First-principles data

With rev-vdW-DF2, we obtain for adsorbed layer of H atoms on Al-terminated Ni2Al3(10-11) (1.21 nm² of surface per periodic cell) (remark: not checked against measurements; the surface itself rearranges) an adlayer formation energy per adsorbate at 14.9/nm², with gas-phase H2 as the reference state of -0.12 eV, an adlayer formation energy per adsorbate at 16.5/nm², with gas-phase H2 as the reference state of -0.10 eV and an adlayer formation energy per adsorbate at 20.7/nm², with gas-phase H2 as the reference state of -0.06 eV.
Calculations on a C atom (bonded to 3 H and C; C-C 1.51 Å; one of 2 alike) of intact adsorbed Ir(acac)3 on uncovered (111) face of iridium (surface coverage 0.63 nm⁻²) with RPBE ΔSCF on r²SCAN+rVV10 geometries (remark: its lab check passed, but had no case like this) yield an EB(C 1s) (EF = 0, calibrated to one experimental line) of 284.14 eV.
With r²SCAN+rVV10, we obtain for the reaction B-O + H2S → B-SH + H-O of one molecule with one B-O bond in borophosphosilicate glass with three B and two P to 14 Si (modelled as Si28B6P4O75) (at one 1.36 Å bond picked for a low product, with the attacked B bonded to 3 O, and the leaving O to 1 B and 1 Si at an angle of 149° to the bond, at the transition state) (remark: the glass is a bond-switching model) a Bader effective charge of the B being attacked of 2.31 e, a partial charge (Bader) on the leaving O of -1.52 e, a net Bader charge on the reacting molecule's S of -0.36 e and a QTAIM charge of the transferred H atom of 0.45 e.
With r²SCAN+rVV10 with HSE06 band edges, we obtain for barium on the aluminum site in cubic Al4Sb3As [P-43m, #215] (ordered alloy, chemical potentials referenced to the elemental phases) (remark: not converged with the cell's size; not checked against measurements) an E_form (EF at midgap) of 0.78 eV and a favoured charge state with the Fermi energy at the middle of the band gap of -1 e.